DFT results

optB88-vdW predicts that the (100) surface of Zn5S2Se2Te (Imm2) (6.0 Å film) has an E$_{vac}$ − E$_{CBM}$ of 3.9 eV.

SevenNet-l3i5 (machine-learned potential) gives the Ga$_4$AlP$_4$As(11-20) surface (R3m) (5.8 Å film) a surface energy γ of 0.8 J/m².

MACE-MPA-0 (machine-learned potential) predicts that V$_{\mathrm{Ge}}$ (q = 0) (next to 2 Ge and 2 Si) in SiGe (Amm2) (under -1.2% of biaxial strain in the (100) plane ({110} on the underlying cubic axes), 32-atom cell, Ge-rich) has a ΔE$_f$ of 2.3 eV.

DFT-PBEsol gives V$_{\mathrm{N}}$ (q = 0) (next to 6 Sc) in Sc$_2$AlN$_3$ (P-3m1) (24-atom cell, from the pure elements) a ΔE$_f$ of 4.2 eV.

MACE-MPA-0 (machine-learned potential) gives Al3PAs2 (Imm2) a formation energy per atom of -0.5 eV/atom.

DFT-PBEsol predicts that Zr$_2$GeSi$_3$N$_8$ (Pm) has a highest Γ-point phonon frequency of the simulation cell of 995.9 cm⁻¹.

DFT-r2SCAN gives C14 TaCo$_2$ (P6$_3$/mmc) a lattice parameter along the a axis of 4.711 Å, a unit cell dimension c of 7.706 Å, a calculated density of 13.40 g/cm³, a ⟨d$_{NN}$⟩ of 2.482 Å and a smallest interatomic separation of 2.346 Å. In experiments on it, a = 4.797, c = 7.827 Å (α, MgZn2 type, X-ray diffraction). In experiments on TaCo2 (α, MgZn2 type, P63/mmc), the density is 12.73 g/cm³ (X-ray density, X-ray diffraction).

MACE-MPA-0 (machine-learned potential) gives V$_{\mathrm{N}}$ (q = 0) (next to 3 Ti and 3 Zr) in Zr$_2$Ti$_2$CN$_3$ (R3m) (32-atom cell, from the pure elements) a ΔE$_f$ of 2.9 eV.

HSE06@PBE gives the (101) surface of KInTe2 (I4/mcm) (11.3 Å film) an E$_{vac}$ − E$_{CBM}$ of 3.3 eV.

DFT-PBEsol predicts that Cu$_{\mathrm{Mg}}$ in Mg$_3$ZnO$_4$ (Pm-3m) (1 in 12) has a total spin magnetic moment of the cell of 1 μ_B and a largest atomic spin magnetic moment of 0.605 μ_B.

DFT (LDA) gives Co substituting for Ni in NiCu2Al3 (P2/m) (1 in 4) an average DOS within approximately ±0.4 eV of the Fermi level of 0.240 states/eV per atom.

PW91 predicts that V$_{\mathrm{Se}}$ (q = 0) in a sheet of WSe$_2$ (36-atom cell) (remark: doubtful) has an ionization potential of 5.2 eV.